We ran WC on Sc3Sb2Se [Immm] (under uniaxial strain of -3.6% in the [100] direction) and found that its density of states within about 0.2 eV of the Fermi level is 0.386 states/eV per atom.
When TiVPd2Si4 [P4/mmm] is calculated with DFT (r2SCAN) (remark: doubtful: the cells may be in different spin or electronic states, so their differences needn't come from the stated change), the density of states within about 0.2 eV of the Fermi level is 0.599 states/eV per atom.
We ran DFT (r2SCAN) on TaZrCrMo3 [R3m] (on the lattice of HfZrCrMo3) (remark: doubtful: the average over energy may be far from the value at the Fermi level itself, and can even change the other way) and found that its density of states within about 0.2 eV of the Fermi level is 0.585 states/eV per atom.
We ran rev-vdW-DF2 on ZrTiAg [I4mm] (+2% uniaxial strain along [100]) and found that its density of states within about 0.2 eV of the Fermi level is 0.693 states/eV per atom, its mean Fermi velocity is 3.224 10⁵ m/s, its energy relative to the unstrained cell is 2.190 meV/atom and its uniaxial stress, positive in tension is 1.962 GPa.
When Ba4ZnCd [Cmmm] (-4.5% biaxial strain in the (001) plane, other dimensions held) is calculated with optB86b-vdW, the density of states within about 0.2 eV of the Fermi level is 1.059 states/eV per atom.
When CaAlSi [Imma] is calculated with rVV10, the density of states within about 0.2 eV of the Fermi level is 0.377 states/eV per atom.
When La3YBi4 [Cmmm] (sheared by +4.5% between the [100] and [001] axes) is calculated with r2SCAN+SOC, the density of states within about 0.2 eV of the Fermi level is 0.140 states/eV per atom, the energy relative to the unstrained cell is 12.08 meV/atom and the shear stress is 2.443 GPa.
When HfTiB4 [Immm] is calculated with hybrid DFT (HSE06), the density of states within about 0.2 eV of the Fermi level is 0.103 states/eV per atom.